Within DD-r2SCAN, a C interstitial in monoclinic HfO2 (total magnetization (μB): 0 for q = +2, 1 for q = +1) is found to have a (2+/1+) thermodynamic transition level above the valence band edge of 3.93 eV and a (2+/1+) thermodynamic transition level below the conduction band edge of 2.65 eV.